DFT results

## antipolar orthorhombic Pbca HfO₂ with a cerium cation fraction of 6.25%, epitaxially strained to the (111) plane of the polar phase at +2% biaxial strain, in its own lowest-energy orientation, single Hf₃₀Ce₂O₆₄ SQS
r2SCAN+rVV10 results
mean Bader charge on Ce atoms: 2.42 e
mean Bader charge on Hf atoms: 2.73 e
mean Bader charge on O atoms: -1.36 e

## monoclinic ZrO₂ (P21/c) alloyed with Ce at 6.25% of the metal sites, epitaxially strained to the (001) plane of the polar phase at +3% biaxial strain, in its own lowest-energy orientation, single Zr₃₀Ce₂O₆₄ SQS
r2SCAN+rVV10 results
mean Bader charge on Ce atoms: 2.41 e
mean Bader charge on Zr atoms: 2.68 e
mean Bader charge on O atoms: -1.33 e